First-principles data

According to hybrid DFT (HSE06), Cl1 O2 Sb1 Sr1 (#11) has a mean distance from Cl to its 3 nearest neighbours of 2.988 Å.
According to hybrid DFT (HSE06), LaBrClI (P-1) (2 + 2 superlattice) has a mean distance from Cl to its 3 nearest neighbours of 2.985 Å.